First-principles data

RhHoGe (space group Pnma); DFT (r2SCAN); CIELAB lightness L* 73; redness (a*) -3; CIE 1976 b* coordinate 3; chroma in the CIE L*a*b* colour space 4